amorphous multicomponent oxide with In, Ga and Zn cations in a mole ratio of 3:2:1, O atom (neighbours Ga at 1.84 Å (which has 4 O), In at 2.12 Å (5 O), In at 2.21 Å (6 O); 2.47 Å from the defect) at an O vacancy (charge 0; the missing O was bonded to 2 In and 2 Ga; nearest metals Ga at 1.7 Å, Ga at 1.8 Å, In at 2.0 Å, In at 2.4 Å and In at 3.5 Å)
functional: r2SCAN ΔSCF
remark: not checked against measurements; a learned potential made the glass; includes a lasting rearrangement of the glass
XPS chemical shift ΔE_b of the O 1s level relative to its mean in the defect-free film: 0.44 eV

SiO2 on strained Si0.75Ge0.25(001) lattice-matched in plane to Si, O atom (bonded to 2 Si at 1.61 to 1.67 Å with an angle of 131°; 3.1 Å from the defect's centre; 1.5 Å into the amorphous SiO2 from the interface) at a Si dangling bond (backed by two Si and one Ge, a centre of the Pb family) (charge -1; 0.7 Å into the Si0.75Ge0.25 from the interface) in a stack
functional: HSE06 ΔSCF
remark: atoms' shifts narrowly missed their lab check; one small model of the interface; the alloy is an ordered stand-in
O 1s chemical shift from the average binding energy in the bulk-like region of the amorphous SiO2 in the absence of the defect: -1.51 eV

bare hexagonal La2O3(0001), O atom (bonded to Ru, and to La of the surface; one of 3 alike) of intact adsorbed RuO4, coverage 0.83 per nm²
functional: HSE06 ΔSCF on r2SCAN+rVV10 geometries
remark: its lab check passed, but had no case like this; the substrate's O line converged slowly; a little less sure, as it converged slowly
binding energy offset of the oxygen 1s photoemission peak from the substrate's own peak: 2.36 eV

Al0.25Ga0.75N with SiO2 films on its polar faces, O atom (bonded to 1 Si at 1.64 Å and 2 Ga at 1.95 to 2.10 Å; 2.1 Å from the defect's centre; 0.6 Å into the amorphous SiO2 from the interface at the metal face (0001) of Al0.25Ga0.75N) at a Ga dangling bond (backed by three N) (charge +1; 0.7 Å into the Al0.25Ga0.75N from the interface at the metal face (0001) of Al0.25Ga0.75N) in a stack
functional: PBEsol ΔSCF on HSE06 geometries
remark: atoms' shifts narrowly missed their lab check; one small model of the interface
O 1s chemical shift from the average binding energy in the bulk-like region of the amorphous SiO2 in the absence of the defect: -0.22 eV
initial-state contribution to the O 1s core-level shift relative to the mean line position inside defect-free amorphous SiO2: 1.03 eV
final-state relaxation component of the oxygen 1s photoemission shift from the average line inside the amorphous SiO2 before the defect is introduced: -1.25 eV

amorphous In-Ga-Zn oxide (In:Ga:Zn = 1:4:1), O atom (neighbours Ga at 1.84 Å (which has 4 O), Ga at 1.86 Å (4 O), Zn at 2.01 Å (4 O); 2.18 Å from the defect) at an O vacancy (charge +2; the missing O was bonded to 2 Ga and 1 Zn; nearest metals Ga at 2.0 Å, Ga at 2.3 Å, Ga at 2.6 Å, Zn at 2.7 Å and In at 3.4 Å)
functional: r2SCAN ΔSCF
remark: not checked against measurements; a learned potential made the glass; includes a lasting rearrangement of the glass; without the cell's charged background, about 0.2 eV higher per unit of positive charge
XPS chemical shift ΔE_b of the O 1s level relative to its mean in the defect-free film: 0.42 eV

SiO2 on Si(110), O atom (bonded to 2 Si at 1.60 to 1.68 Å with an angle of 124°; 3.2 Å from the defect's centre; 4.3 Å into the amorphous SiO2 from the interface) at a Si dangling bond (backed by two O and one Si) with added O (charge -1; 1.8 Å into the amorphous SiO2 from the interface) in a stack
functional: r2SCAN ΔSCF on HSE06 geometries
remark: atoms' shifts narrowly missed their lab check; one small model of the interface
ΔBE (O 1s, same atom, with defect minus without): -1.50 eV

InGaZnO4 (amorphous), O atom (of a hydroxyl; neighbours In at 2.15 Å (which has 5 O), In at 2.20 Å (6 O); H at 0.983 Å; 0.98 Å from the defect) at an O vacancy holding two H (charge 0; as one H on metal and a hydroxyl; the missing O was bonded to 3 In; nearest metals In at 2.0 Å, In at 2.2 Å, In at 2.3 Å, Zn at 3.0 Å and In at 3.2 Å)
functional: r2SCAN ΔSCF
remark: a learned potential made the glass; includes a lasting rearrangement of the glass
XPS chemical shift ΔE_b of the O 1s level relative to its mean in the defect-free film: 0.85 eV

OH- and H-passivated Si(100)-2×1 (one of each per dimer, OH lining one side of the row and H the other), O atom (bonded to 2 Si of the surface) of reacted SOCl2 (split into Cl2S (with no bond to the surface) and O (on Si)), adsorbed at an areal density of 0.85/nm²
functional: r2SCAN ΔSCF on r2SCAN+rVV10 geometries
remark: not checked against measurements; the surface is metastable, as it has a lower form; other products may be lower
O 1s BE shift (reference: O attached to S in SOCl2 vapor): -3.45 eV
initial-state contribution to the oxygen 1s chemical shift from oxygen bonded to sulfur in SOCl2 vapour: -1.58 eV
core-hole screening part of the O 1s CLS relative to O bonded to S in an isolated SOCl2 molecule: -1.87 eV

clean (001)-oriented monoclinic ZrO2 surface, O atom (in CH3O; bonded to C, and to 2 Zr of the surface) of reacted MeOH (split into CH3O (on Zr) and H (on O)), adsorbed at an areal density of 0.93/nm²
functional: HSE06 ΔSCF on r2SCAN+rVV10 geometries
remark: not checked against measurements; the surface is metastable, as it has a lower form; other products may be lower
O 1s CLS (ref. O bonded to H and C in MeOH gas): -2.15 eV

amorphous HfO2 film with TaN(001) top and bottom electrodes and 4.8 × 10¹⁴ cm⁻² of extra oxygen, added O atom (bonded to 1 Ta at 2.02 Å and 2 Hf at 2.12 Å; 1.9 Å into the amorphous HfO2 from the electrode's outer plane) at interstitial O (1.9 Å into the amorphous HfO2 from the electrode's outer plane) in a stack
functional: LAK ΔSCF on r2SCAN geometries
remark: atoms' shifts narrowly missed their lab check; one small model of the interface; the stack has a lower, rebuilt form; includes a wider rearrangement of the stack; the shift's zero is unsure by a few tenths of an eV
O 1s core-level shift (CLS) referenced to the average binding energy 3 to 5.5 Å from the metal in amorphous HfO2 with the defect absent: -1.04 eV

m-HfO2(001) on a-SiO2, O atom (bonded to 2 Si at 1.64 to 1.66 Å and 1 Hf at 2.64 Å; 3.7 Å from the defect's centre; 1.1 Å into the amorphous SiO2 from the interface) at an O vacancy with added 2 H (charge 0; 0.3 Å into the amorphous SiO2 from the interface) in a stack
functional: r2SCAN ΔSCF on HSE06 geometries
remark: atoms' shifts narrowly missed their lab check; one small model of the interface; atoms move off their sites
ΔBE (O 1s, same atom, with defect minus without): 1.88 eV

hydroxylated monoclinic HfO2 (-111) facet with 2.3 terminal OH and 2.3 μ-OH groups per nm², O atom (bonded to C, and to Hf of the surface) of intact adsorbed RuCpEt(CO)2, adsorbed at an areal density of 0.76/nm²
functional: HSE06 ΔSCF on r2SCAN+rVV10 geometries
remark: not checked against measurements
core-level O 1s binding-energy shift (relative to O bonded to C in gaseous RuCpEt(CO)2): -0.10 eV

amorphous Al2O3 on β-Ga2O3(-201), O atom (bonded to 3 Al at 1.80 to 1.90 Å; 2.9 Å from the defect's centre; 4.5 Å into the amorphous Al2O3 from the interface) at an O vacancy (charge 0; 1.9 Å into the amorphous Al2O3 from the interface) in a stack
functional: r2SCAN ΔSCF on HSE06 geometries
remark: atoms' shifts narrowly missed their lab check; one small model of the interface; the glass has partly ordered; includes this model's interface dipole
O 1s binding-energy shift (ΔE_B) with respect to the average line in the β-Ga2O3 without the defect: -0.93 eV

Al2O3 on (0001) 4H-SiC, O atom (bonded to 1 C at 1.44 Å and 1 Al at 1.74 Å with an angle of 139°; 2.5 Å from the defect's centre; 0.5 Å into the amorphous Al2O3 from the interface at the C face (000-1) of 4H-SiC) at an O vacancy (charge -2; 1.8 Å into the amorphous Al2O3 from the interface at the C face (000-1) of 4H-SiC) in a stack
functional: HSE06 ΔSCF
remark: atoms' shifts narrowly missed their lab check; one small model of the interface
ΔBE (O 1s, same atom, with defect minus without): -0.81 eV

HfO2 (amorphous) contacted on both sides by Ti3AlC(001), O atom (bonded to 4 Hf at 2.09 to 2.49 Å; 3.9 Å from the defect's centre; 4.2 Å into the amorphous HfO2 from the electrode's outer plane) at interstitial O (1.2 Å outside the electrode's outer plane) in a stack
functional: LAK ΔSCF on r2SCAN geometries
remark: atoms' shifts narrowly missed their lab check; one small model of the interface; includes a wider rearrangement of the stack; the stack's own moments are left out
ΔBE (O 1s, same atom, with defect minus without): 0.48 eV

monoclinic Ga2O3, substitutional indium impurity at the gallium site neighboring a lithium interstitial (In_Ga–Li_i), charge +1, on the Ga site with 6 O at 1.94 to 2.07 Å, atom: O with 1 Li at 1.81 Å, 2 Ga at 1.86 to 2.02 Å and 1 In at 2.12 Å, 1.8 Å from the defect
functional: r2SCAN ΔSCF
remark: such values missed their lab check
O 1s binding energy shift with respect to the corresponding site in the pristine bulk: 0.51 eV
O 1s core-level binding energy shift relative to the average over O sites in the perfect crystal: 0.29 eV
O 1s BE shift due to initial-state effects, relative to the same lattice site in the pristine bulk: 0.50 eV
core-hole screening component of the oxygen 1s XPS chemical shift vs. the same crystallographic site in the defect-free crystal: 0.01 eV

a-InGaO (In:Ga = 1:2), O atom (of a hydroxyl; neighbours Ga at 1.86 Å (which has 4 O), Ga at 1.90 Å (4 O); H at 0.999 Å; 1.0 Å from the defect) at interstitial H (charge -1; as a hydroxyl; nearest metals Ga at 2.4 Å, Ga at 2.5 Å, Ga at 2.5 Å, In at 2.9 Å and Ga at 3.2 Å)
functional: HSE06 ΔSCF on r2SCAN geometries
remark: a learned potential made the glass; metals trap two of the electrons, and in HSE06 such forms are almost never as stable as charge +1; without the cell's charged background, about 0.2 eV higher per unit of positive charge
XPS chemical shift ΔE_b of the O 1s level relative to its mean in the defect-free film: 0.74 eV

Si(001) with an overlayer of Si4O5N2, O atom (bonded to 2 Si at 1.62 to 1.64 Å with an angle of 136°; 2.7 Å from the defect's centre; 0.1 Å into the Si from the interface) at interstitial O (charge 0; 0.5 Å into the Si from the interface) in a stack
functional: HSE06 ΔSCF
remark: atoms' shifts narrowly missed their lab check; one small model of the interface
ΔBE (O 1s, same atom, with defect minus without): 0.25 eV

amorphous In-Ga oxide (In:Ga = 1:5), O atom (of a hydroxyl; neighbours Ga at 1.86 Å (which has 4 O), In at 2.32 Å (4 O); H at 0.989 Å; 0.99 Å from the defect) at interstitial H (charge -1; as a hydroxyl; nearest metals Ga at 2.4 Å, In at 2.6 Å, Ga at 2.7 Å, Ga at 2.9 Å and Ga at 2.9 Å)
functional: r2SCAN ΔSCF
remark: a learned potential made the glass; metals trap two of the electrons, and in HSE06 such forms are almost never as stable as charge +1; without the cell's charged background, about 0.2 eV higher per unit of positive charge
XPS chemical shift ΔE_b of the O 1s level relative to its mean in the defect-free film: 0.89 eV

MgO (Fm-3m), substitutional scandium impurity at the magnesium site neighboring an oxygen monovacancy (Sc_Mg–V_O), charge +1, atom: O with 1 Sc at 2.10 Å and 5 Mg at 2.13 to 2.14 Å, 2.1 Å from the defect
functional: PBEsol ΔSCF on r2SCAN geometries
remark: such values missed their lab check
change in oxygen 1s binding energy from its perfect-crystal value: 0.60 eV

α-cristobalite SiO2(101) surface with 4.9 single silanol groups per nm², O atom (in C12H21O5Ti; bonded to 2 O) of the adsorbed product of the step O-Ti(C5Me5)(OMe)2* + O3 → O-Ti(OMe)2(C5Me5O3)* (earlier: Ti(C5Me5)(OMe)3 binds at O-H and loses OMe as MeOH), adsorbed at an areal density of 0.61/nm²
functional: PBEsol ΔSCF on r2SCAN+rVV10 geometries
remark: not checked against measurements; the product may have lower forms; less sure, as electrons probably drifted into a level that the hole pulls down
O 1s BE shift relative to gas-phase O3, O bonded to 2 O: -7.08 eV

a-InZnO (In:Zn = 1:3), O atom (neighbours Zn at 1.97 Å (which has 4 O), Zn at 2.02 Å (4 O), Zn at 2.04 Å (4 O), In at 2.22 Å (6 O)), pristine, quenched model 5
functional: LAK ΔSCF on r2SCAN geometries
remark: not checked against measurements; a learned potential made the glass
XPS chemical shift ΔE_b of the O 1s level relative to its mean in the defect-free film: 0.37 eV

all-amorphous HfO2-on-In2O3 stack, O atom (bonded to 1 H at 0.96 Å and 2 In at 2.17 to 2.27 Å; bonded to the added H; 2.7 Å into the amorphous In2O3 from the interface) at an In vacancy with added 3 H (charge +6; 3.0 Å into the amorphous In2O3 from the interface) in a stack
functional: HSE06 ΔSCF
remark: atoms' shifts narrowly missed their lab check; one small model of the interface; includes a wider rearrangement of the stack; an unsure alignment
O 1s chemical shift from the average binding energy in the bulk-like region of the amorphous In2O3 in the absence of the defect: 1.87 eV

HfO2/SiO2 on s-Si0.75Ge0.25(001) (pseudomorphic to Si), added O atom (bonded to 1 H at 0.96 Å and 1 Si at 1.64 Å with an angle of 119°; 0.4 Å into the amorphous SiO2 from the Si0.75Ge0.25/SiO2 interface at the channel's upper face) at a Si dangling bond (backed by one Ge, one O and one Si) with added OH (charge 0; 0.2 Å into the amorphous SiO2 from the Si0.75Ge0.25/SiO2 interface at the channel's upper face) in a stack
functional: PBEsol ΔSCF on HSE06 geometries
remark: atoms' shifts narrowly missed their lab check; one small model of the interface; the alloy is an ordered stand-in
O 1s BE shift vs. the mean BE inside defect-free a-SiO2 on the channel's top surface: -0.58 eV
initial-state ΔE_B of O 1s relative to the mean line in amorphous SiO2 on the channel's upper surface without the defect: -0.18 eV
final-state (core-hole screening) term of the O 1s binding-energy shift relative to the average line in the amorphous SiO2 on the channel's top face without the defect: -0.40 eV

zinc-blende GaAs, gallium-on-arsenic antisite neighboring a substitutional oxygen impurity at the arsenic site (Ga_As–O_As), charge +1, atom: O with 3 Ga at 1.98 to 2.01 Å, part of the defect
functional: r2SCAN ΔSCF
remark: such values missed their lab check; the ground state's spin is unsure; one k-point can split like atoms by about 0.3 eV
O 1s core-level shift with respect to O_As in the +1 charge state: -0.10 eV
initial-state contribution to the O 1s core-level shift relative to substitutional O on the As site in charge state +1: -0.17 eV
final-state contribution to the O 1s core-level shift relative to O on the As site in charge state +1: 0.07 eV

a-GaZnO (Ga:Zn = 5:1), O atom (neighbours Ga at 1.82 Å (which has 4 O), Ga at 1.86 Å (4 O), Zn at 2.03 Å (4 O)), pristine, quenched model 8
functional: HSE06 ΔSCF on r2SCAN geometries
remark: not checked against measurements; a learned potential made the glass
XPS chemical shift ΔE_b of the O 1s level relative to its mean in the defect-free film: 0.11 eV

amorphous multicomponent oxide with In, Ga and Zn cations in a mole ratio of 4:1:1, O atom (neighbours Zn at 1.96 Å (which has 4 O), In at 2.13 Å (5 O), In at 2.16 Å (4 O), In at 2.24 Å (5 O); 2.76 Å from the defect) at an O vacancy holding one H (charge +1; as H on metal; the missing O was bonded to 3 In; nearest metals In at 2.1 Å, In at 2.2 Å, In at 2.2 Å, In at 3.0 Å and In at 3.5 Å)
functional: LAK ΔSCF on r2SCAN geometries
remark: not checked against measurements; a learned potential made the glass; without the cell's charged background, about 0.2 eV higher per unit of positive charge
XPS chemical shift ΔE_b of the O 1s level relative to its mean in the defect-free film: 0.99 eV

clean α-Al2O3(0001) slab, O atom (bonded to C, and to Al of the surface; O-C 1.24 Å, O-surface Al 1.95 Å) of intact adsorbed dicobalt hexacarbonyl tert-butylacetylene, adsorbed at an areal density of 0.73/nm²
functional: r2SCAN ΔSCF on r2SCAN+rVV10 geometries
remark: not checked against measurements; a bond of the surface opens; less sure, as electrons probably drifted into a level that the hole pulls down
core-level O 1s binding-energy shift (relative to O bonded to C in gaseous CCTBA): -1.77 eV
final-state (screening) part of the O 1s shift (relative to O bonded to C in gaseous CCTBA): -0.74 eV

a-InGaO (In:Ga = 3:1), O atom (of a hydroxyl; neighbours In at 2.14 Å (which has 6 O), In at 2.24 Å (6 O); H at 0.982 Å; 0.98 Å from the defect) at interstitial H (charge -1; as a hydroxyl; nearest metals In at 2.6 Å, In at 2.6 Å, In at 2.7 Å, In at 2.7 Å and In at 3.1 Å)
functional: LAK ΔSCF on r2SCAN geometries
remark: a learned potential made the glass; metals trap two of the electrons, and in HSE06 such forms are almost never as stable as charge +1; includes a lasting rearrangement of the glass; without the cell's charged background, about 0.2 eV higher per unit of positive charge
XPS chemical shift ΔE_b of the O 1s level relative to its mean in the defect-free film: 1.22 eV

amorphous ZrO2 MIM capacitor with Pt(111) electrodes, O atom (bonded to 1 Pt at 2.05 Å and 2 Zr at 2.07 to 2.14 Å; 2.1 Å into the amorphous ZrO2 from the electrode's outer plane) in a stack
functional: PBEsol ΔSCF on r2SCAN geometries
remark: atoms' shifts narrowly missed their lab check; one small model of the interface; the shift's zero is unsure by a few tenths of an eV
O 1s CLS vs. mean BE in a-ZrO2 at 3–5.5 Å from the metal: 0.10 eV
initial-state shift of the oxygen 1s binding energy from its average in the amorphous ZrO2 at distances of 3 to 5.5 Å from the metal: 0.50 eV
final-state part of the O 1s CLS (vs. a-ZrO2 mean, 3–5.5 Å from the metal): -0.40 eV

all-amorphous SiO2-on-InGaZnO4 stack, O atom (bonded to 1 H at 0.97 Å, 1 Zn at 2.12 Å and 2 In at 2.16 to 2.26 Å; bonded to the added H; 2.1 Å into the amorphous InGaZnO4 from the interface) at a Ga vacancy with added 2 H (charge +1; 2.1 Å into the amorphous InGaZnO4 from the interface) in a stack
functional: r2SCAN ΔSCF on HSE06 geometries
remark: atoms' shifts narrowly missed their lab check; one small model of the interface; includes a wider rearrangement of the stack; an unsure alignment; atoms move off their sites
O 1s chemical shift from the average binding energy in the bulk-like region of the amorphous InGaZnO4 in the absence of the defect: 1.73 eV

amorphous multicomponent oxide with In, Ga and Zn cations in a mole ratio of 5:1:6, O atom (neighbours Zn at 2.01 Å (which has 4 O), In at 2.09 Å (4 O), In at 2.24 Å (5 O), In at 2.28 Å (6 O); 2.61 Å from the defect) at an O vacancy (charge 0; the missing O was bonded to 3 In and 1 Zn; nearest metals Zn at 1.6 Å, In at 2.1 Å, In at 2.3 Å, In at 2.8 Å and In at 2.9 Å)
functional: r2SCAN ΔSCF
remark: not checked against measurements; a learned potential made the glass
XPS chemical shift ΔE_b of the O 1s level relative to its mean in the defect-free film: 0.43 eV